Sr3LaTa3O11(O2) in P1; r²SCAN; theoretical VBM–CBM gap: 3.60 eV
ScTaGe4 in Amm2, (102) surface; r²SCAN (remark: on the second side of (102), nearest to Ta); r2SCAN activation energy for H2 dissociation from the gas phase: 0.36 eV
Ca3O4Sr in #221; HSEsol; cell volume per atom: 14.3 A^3/atom
K2Sc6Te9 in #189; PBEsol; K0: 32 GPa
Ba3SiTe5 in #33; r²SCAN; theoretical VBM–CBM gap: 1.59 eV
GaNiPt2 in #59; r²SCAN; net magnetization: 0.00 Bohr magnetons per atom
chalcopyrite magnesium germanium arsenide; r²SCAN; net magnetization: 0.00 Bohr magnetons per atom
BaLi2S4Sn in #121; r2SCAN+rVV10; heat of formation: -1.47 eV atom⁻¹
Lu2PtGe6 in C2/m, (221) surface; r²SCAN; E_surf: 1.05 J m⁻²
AuK3O2 in #167; r²SCAN; theoretical VBM–CBM gap: 2.76 eV
W4Mo5Se6S36 in P3; HSE06+D3; heat of formation: -0.44 eV atom⁻¹
AlHfPt5 in #123; r2SCAN with the RPA's correction; mean formation energy of a set of vacancies (RPA-corrected): 1.93 eV
Na3Ti8B18 in P-6m2; r2SCAN+rVV10; ρ: 3.70 g/cm^3; formation energy with respect to competing phases: 46 meV per atom; crystal binding energy relative to isolated atoms: 6.29 eV atom⁻¹; D(EF): 0.15 per eV per atom
BBe3N3 in #160; r²SCAN; heat of formation: -1.09 eV atom⁻¹
LiMgSn2Ta3WO16 in P1; r²SCAN; shear modulus: 80 GPa; elastic modulus (E): 203 GPa
Ba2La2Sb3 in #82; r²SCAN; net magnetization: 0.00 Bohr magnetons per atom